formula, system, method, remark, result
"Al2O3 (amorphous, bare surface)", "surface Al atom (bonded to 3 O, and to C of the adsorbate; 0.1 Å below the adsorbate-free surface's top heavy atom) beside intact adsorbed AlMe3, areal coverage of 0.90 per square nanometer", r²SCAN ΔSCF on r²SCAN+rVV10 geometries, "its lab check passed, but had no case like this; one small patch, and a learned potential made the glass; at best metastable, as a reacted form is lower", ΔE_B(Al 2p3/2) relative to the substrate line -0.49 eV; initial-state contribution to the Al 2p3/2 core-level shift relative to the substrate peak -0.63 eV; Al 2p3/2 final-state shift vs. the substrate line 0.14 eV
H interstitial in amorphous In-Ga-Sn-Zn-O with atomic ratio In:Ga:Sn:Zn = 2:1:1:2, "145-atom supercell, sample 4, E_F at the CBM, referenced to ½H2", HISS, "a learned potential made the glass; the activation energy is too high, to judge by measurements on In-Ga-Zn oxides", "combined formation (lowest) and long-range migration energy, E_f + E_b, in the +1 charge state 0.53 eV"
polar Pca2₁ phase of HfO2 with 3.12 cat.% Ca and 3.12 cat.% W, "σ = 0, single SQS configuration, Hf30CaWO64", HSE06 hybrid DFT, -, "one third of the trace of the static dielectric tensor at fixed strain 21.8; static dielectric constant for E ∥ a (long axis), clamped cell 19.0; clamped static relative permittivity along b 23.5; static dielectric tensor component ε_33 at fixed strain, with 3 along the polar axis c 22.9"
isolated slab with 6 metal-atom layers built from bulk ferroelectric Pca21 Hf0.5Zr0.5O2 in the (111) orientation, "polar axis c, Hf and Zr in alternate planes, 1×2 cell, with 2 × (OH⁻ added on the positive face and H⁺ added on the negative face), doped with 1 Si for Hf per 91 Å² cell, dopants in the middle layers", one-shot HSE06 on r²SCAN+rVV10 orbitals and geometries, not checked against measurements, "energy of solution of silicon from α-cristobalite, releasing monoclinic HfO2 2.499 eV per Si"
Ge_3≡Ge• plus F near the Ge(001) interface with nitrided GeO2, at a depth of 0.9 Å in the Ge from interface 2, HISS, one site in one model; one charge is only metastable; a lower structure may be missing; the same calculation in HSE06 missed its lab check, 0/-2 CTL with respect to the VBM of Ge 2.02 eV
NH2/Mo(110) with 2.3 acac nm⁻² preadsorbed, "1.75 nm² cell, acac: acetylacetonate", r²SCAN+rVV10//rev-vdW-DF2, the same calculation in rev-vdW-DF2 missed its lab check on clean surfaces; the layer rearranges into a lower form than its reference; the clean surface's cell may differ in width, change in adsorption energy relative to the clean surface (positive = weaker binding) 0.15 eV
"amorphous multicomponent oxide with In, Ga and Zn cations in a mole ratio of 10:1:1", "In atom (bonded to 5 O at 2.07 to 2.27 Å), pristine, quenched model 5", LAK on r²SCAN geometries, "such values missed their lab check, which had only other elements; a learned potential made the glass", indium-115 quadrupolar coupling C_Q 195 MHz
layered hexagonal (held flat) Zn0.67Mg0.33O with Ca on 16.7% of the cation sites, "stress-free, one quasi-random Zn24Mg16Ca8O48 cell", HSE06 on r²SCAN+rVV10 geometries, not checked against measurements, "energy difference from the wurtzite phase, E − E_wurtzite 36.5 meV per formula unit"